Simulation summary

Compound; Space group; System; Functional; Remark; E_form [eV]
cubic Ag3PSe4; P-43n; neutral interstitial O atom, 32-atom cell, chemical potentials of the pure elements; r²SCAN; -; 1.13
tetragonal Ru3RhAl4; I4/mmm; neutral Al antisite on the Ru site (site 1 of 2), 40-atom cell, chemical potentials of the pure elements; HSE06; doubtful: it includes the strain energy of another functional's geometry; -0.01
MgNb2S4; Pnnm; neutral H interstitial, 28-atom cell, from the pure elements; MACE-MPA-0+D3(BJ) (machine-learned potential); -; -0.31
La3InO3; C2/m; neutral La vacancy (site 1 of 3), 28-atom cell, from the pure elements; r²SCAN; -; 3.12
rhombohedral YGaSe2; R-3m; neutral Se antisite on the Ga site, 28-atom cell, chemical potentials of the pure elements; GGA-PBEsol; -; 2.66
hexagonal BaCdOPo; P63mc; neutral Ba self-interstitial, 32-atom cell, chemical potentials of the pure elements; r²SCAN; doubtful; 1.93
TaPdZn2; P4/mmm; neutral Zn-on-Ta antisite, 32-atom cell, from the pure elements; r²SCAN+SOC; -; 0.41
tetragonal La5GaTe8; I-4; neutral Te vacancy (site 1 of 2), 28-atom cell, chemical potentials of the pure elements; r²SCAN; -; 3.28
SnZnSe2; P63mc; neutral Sn vacancy, 32-atom cell, from the pure elements; LDA; doubtful: it includes the strain energy of another functional's geometry; 2.06
monoclinic In2Ga2AlN5; Cm; neutral interstitial O atom, 30-atom cell, chemical potentials of the pure elements; MACE-MPA-0 (machine-learned potential); -; 0.33
trigonal Ca2Au2PSb; P3m1; neutral Ca vacancy (site 1 of 2), 24-atom cell, chemical potentials of the pure elements; GGA-PBEsol; doubtful; 2.76
Ga4PAs2Sb; Amm2; neutral P vacancy, 32-atom cell, from the pure elements; HSE06; doubtful: it includes the strain energy of another functional's geometry; 3.72
orthorhombic Nb13W3; Amm2; neutral Nb vacancy (site 7 of 7), 32-site supercell, μ_Nb at the Nb-rich limit; rev-vdW-DF2; doubtful: it includes the strain energy of another functional's geometry; 2.99
monoclinic RaMn2O3; C2/m; neutral O self-interstitial, 36-atom cell, chemical potentials of the pure elements; HSE06; -; -0.71
TaW2S6; Cm; neutral S vacancy (site 2 of 6), 27-atom cell, from the pure elements; optB88-vdW; doubtful: it includes the strain energy of another functional's geometry; 3.31
monoclinic InGaN2; Cc; neutral interstitial Cu atom, 32-atom cell, chemical potentials of the pure elements; HSE06; doubtful: it includes the strain energy of another functional's geometry; 4.20
tetragonal Mg3Pd4Al; I4/mmm; neutral Al antisite on the Pd site, 32-atom cell, chemical potentials of the pure elements; optB86b-vdW; doubtful: it includes the strain energy of another functional's geometry; 1.45
FePtNi2; P4/mmm; neutral Fe-on-Ni antisite, 32-atom cell, from the pure elements; r²SCAN; -; 0.05
monoclinic Mg3Cu8Zn; Cm; neutral Cu vacancy (site 5 of 6), 36-atom cell, chemical potentials of the pure elements; PET-OMat-S (machine-learned potential); -; 0.94
monoclinic Hf3TaS4Se4; Cm; neutral Se vacancy (site 4 of 4), 24-atom cell, chemical potentials of the pure elements; optB88-vdW; doubtful: it includes the strain energy of another functional's geometry; 3.66
tetragonal Ta2VC2Si; I4mm; neutral Si vacancy, 30-atom cell, chemical potentials of the pure elements; GGA-PBEsol; -; 1.70
Al6PAsSb4; P1; neutral P interstitial, 48-atom cell, from the pure elements; r²SCAN; -; 1.98
Ag5In3; P3m1; neutral Ag vacancy (site 1 of 5), 32-atom cell, Ag-rich; r²SCAN+rVV10; -; 0.65
Fr2KAgF6; Fm-3m; neutral Li interstitial, 30-atom cell, from the pure elements; r²SCAN; -; -4.08
Hf3Sn2S2Se8; P-3m1; neutral S vacancy, 45-atom cell, from the pure elements; PET-OMat-S+D3(BJ) (machine-learned potential); -; 1.58
Y2Pd3RhGe4; P-4m2; neutral Pd vacancy (4-fold site), 40-atom cell, from the pure elements; r²SCAN; -; 1.86
rhombohedral MgSnC2O6; R-3; neutral C vacancy, 40-atom cell, chemical potentials of the pure elements; GGA-PBEsol; -; 5.00
tetragonal Ag3Al5; P4mm; neutral Al vacancy (site 1 of 5), 32-site supercell, μ_Al at the Al-rich limit; PET-OMAD-S (machine-learned potential); -; 0.77
triclinic MgAu8Ga2; P-1; neutral Ga antisite on the Au site (site 4 of 4), 33-atom cell, chemical potentials of the pure elements; HSE06; doubtful: it includes the strain energy of another functional's geometry; 0.26
orthorhombic TiTaW14; Cmmm; neutral W vacancy (site 5 of 6), 32-atom cell, chemical potentials of the pure elements; SevenNet-l3i5 (machine-learned potential); -; 3.42
triclinic Pb4Sn2Se3Te3; P1; neutral Te antisite on the Se site (site 2 of 3), 24-atom cell, chemical potentials of the pure elements; PET-OMAD-S (machine-learned potential); -; 0.30
rhombohedral Ga4N3P; R3m; neutral Ga vacancy (site 2 of 4), 32-atom cell, chemical potentials of the pure elements; HSE06; doubtful: it includes the strain energy of another functional's geometry; 5.62